Simulation summary

crystal, space group, system, functional, remark, result, lab value
anti-CdCl2-type Cs2O, -, -, LDA, -, calculated bandgap 0.82 eV, band gap 2.0 eV
ilmenite MgTiO3, -, -1.5% uniaxial strain along [0001], HSE06, -, "calculated direct gap Eg,dir 5.380 eV; E(ε) − E(0) 1.994 meV atom⁻¹; uniaxial stress (tension positive) -3.861 GPa", "unstrained MgTiO3 (geikielite, R-3): band gap 3.7 eV"
VSn4Se10, "P-3m1, no. 164", -, rVV10, -, DOS near EF (about ±0.4 eV) 0.332 states/eV per atom; spin polarisation near the Fermi level 53.07 %; maximum spin magnetic moment on a single atom 1.552 Bohr magnetons, -
Mg2Hg3S4Se, Imm2, -, PBEsol+D3(BJ), doubtful: it includes the strain energy of another functional's geometry, formation energy from the elements -0.67 eV/atom, -
WMo2Te6, "C2/m, no. 12", +2.4% biaxial strain in the (001) plane, r2SCAN, "doubtful: the average over energy may be far from the value at the Fermi level itself, and can even change the other way", DOS near EF (about ±0.2 eV) 0.570 states/eV per atom, -
Zn2Hg4SSe5, "P3m1, no. 156", -, PET-MAD-S 1.6+D3(BJ) (machine-learned potential), -, lowest q = 0 optical phonon frequency ν_opt (minus sign if imaginary) 16.49 1/cm, -
Tl2SbBi, "Ima2, no. 46", -, PBEsol, -, calculated bandgap 0.00 eV, -
Ru4Rh2NiAl7, "C2/m, no. 12", at 12 GPa, HSE06, -, average volume per atom 12.3 Å^3/atom, -